First-principles data

At the DD-PBE0 on HSE06 geometries level, technetium at the germanium position in rutile GeO2 (charge -1, spin 1, about D2h symmetry, nucleus: Ge with 6 O at 1.85 to 1.93 Å, 3.42 Å from the atom with the most spin, mean of 4 alike) (remark: rough, as it's sensitive to the k-mesh; the isotropic part lacks core polarization) shows an isotropic hyperfine coupling A_iso of the ⁷³Ge nucleus of 2.41 MHz and a uniaxial part (A∥ − A_iso)/2 of the Ge-73 hyperfine tensor of -0.05 MHz.

At the DD-PBE0 on HSE06 geometries level, cobalt in an interstitial position in Ge-I (at the measured lattice, charge +1, spin 1, about Td symmetry, nucleus: Ge with 4 Ge at 2.45 Å, 4.69 Å from the atom with the most spin, mean of 12 alike) (remark: the isotropic part lacks core polarization) shows an isotropic hyperfine coupling A_iso of the ⁷³Ge nucleus of -1.99 MHz and a uniaxial part (A∥ − A_iso)/2 of the Ge-73 hyperfine tensor of -0.27 MHz.